First-principles data

Formula & System & Functional & Remark & Initial-state ΔBE(Zn 1s) vs. the Zn mean in the defect-free film [eV] & Zn 1s binding energy shift in the initial-state approximation, relative to the same atom without the defect [eV] \\
\hline
amorphous In-Ga-Zn oxide (In:Ga:Zn = 1:1:2) & Zn atom (bonded to 4 O; 3.87 Å from the defect) at interstitial H (charge +1; as a hydroxyl; nearest metals In at 2.7 Å, In at 2.8 Å, Zn at 2.9 Å, Zn at 2.9 Å and Ga at 3.1 Å) & r2SCAN & not checked against measurements; a learned potential made the glass; without the cell's charged background, about 0.2 eV higher per unit of positive charge; with the core hole its sign may differ & 0.08 & -0.02 \\
amorphous 1:3:6 indium-gallium-zinc oxide & Zn atom (bonded to 3 O and 1 H; to 4 O without the defect; 1.65 Å from the defect) at an O vacancy with one H 2.9 Å away (charge -1; as H on metal; the missing O was bonded to 1 Ga and 2 Zn; the metals nearest to the vacant site are Ga at 1.5 Å, Zn at 1.7 Å, Zn at 1.8 Å, Zn at 2.7 Å and Ga at 3.3 Å) & r2SCAN & not checked against measurements; a learned potential made the glass; metals trap two of the electrons, and in HSE06 such forms are almost never as stable as charge +1; without the cell's charged background, about 0.2 eV higher per unit of positive charge; with the core hole its sign may differ & 0.85 & 0.48 \\
a-Ga-Zn-O (cation ratio Ga:Zn = 1:2) & Zn atom (bonded to 5 O; 3.88 Å from the defect) at an O vacancy with one H 2.8 Å away (charge -1; as H on metal; the missing O was bonded to 3 Ga; the metals nearest to the vacant site are Ga at 1.5 Å, Ga at 1.6 Å, Ga at 2.5 Å, Zn at 3.3 Å and Zn at 3.7 Å) & r2SCAN & not checked against measurements; a learned potential made the glass; metals trap two of the electrons, and in HSE06 such forms are almost never as stable as charge +1; without the cell's charged background, about 0.2 eV higher per unit of positive charge; with the core hole its sign may differ & 0.16 & 0.10 \\
amorphous 10:1:1 indium-gallium-zinc oxide & Zn atom (bonded to 4 O; 3.42 Å from the defect) at interstitial H (charge -1; as a hydroxyl; nearest metals Ga at 2.4 Å, In at 2.6 Å, In at 2.7 Å, In at 2.7 Å and In at 3.2 Å) & r2SCAN & not checked against measurements; a learned potential made the glass; metals trap two of the electrons, and in HSE06 such forms are almost never as stable as charge +1; includes a lasting rearrangement of the glass; without the cell's charged background, about 0.2 eV higher per unit of positive charge; with the core hole its sign may differ & 0.71 & 0.78 \\
amorphous In-Zn oxide (In:Zn = 1:5) & Zn atom (bonded to 4 O; 3.18 Å from the defect) at interstitial H (charge +1; as a hydroxyl; nearest metals Zn at 2.3 Å, Zn at 2.4 Å, Zn at 2.6 Å, Zn at 2.7 Å and Zn at 2.8 Å) & r2SCAN & not checked against measurements; a learned potential made the glass; includes a lasting rearrangement of the glass; without the cell's charged background, about 0.2 eV higher per unit of positive charge; with the core hole its sign may differ & -0.16 & 0.00 \\
amorphous InGaZnO4 (cooled at 3 K/ps) & Zn atom (bonded to 4 O; to 5 O without the defect; 2.31 Å from the defect) at an O vacancy holding one H (charge +1; as H on metal; the missing O was bonded to 2 In and 2 Zn; nearest metals Zn at 1.9 Å, In at 2.0 Å, Zn at 2.3 Å, In at 2.4 Å and Ga at 3.4 Å) & r2SCAN & not checked against measurements; a learned potential made the glass; without the cell's charged background, about 0.2 eV higher per unit of positive charge; with the core hole its sign may differ & 0.13 & 0.57 \\
amorphous In-Zn oxide (In:Zn = 1:2) & Zn atom (bonded to 5 O; to 4 O without the defect; 3.96 Å from the defect) at an O vacancy (charge 0; the missing O was bonded to 1 In and 3 Zn; nearest metals Zn at 1.5 Å, Zn at 1.7 Å, Zn at 1.8 Å, In at 2.8 Å and In at 2.9 Å) & r2SCAN & not checked against measurements; a learned potential made the glass; with the core hole its sign may differ & -0.11 & -0.31 \\
a-Ga-Zn-O (cation ratio Ga:Zn = 1:5) & Zn atom (bonded to 4 O; 3.30 Å from the defect) (the higher in shift of 2 such) at an O vacancy holding one H (charge -1; as H on metal; the missing O was bonded to 1 Ga and 3 Zn; nearest metals Ga at 1.6 Å, Zn at 1.7 Å, Zn at 2.1 Å, Zn at 2.2 Å and Zn at 3.0 Å) & r2SCAN & not checked against measurements; a learned potential made the glass; it may ionize in a larger cell; metals trap two of the electrons, and in HSE06 such forms are almost never as stable as charge +1; without the cell's charged background, about 0.2 eV higher per unit of positive charge; with the core hole its sign may differ & 0.03 & -0.05 \\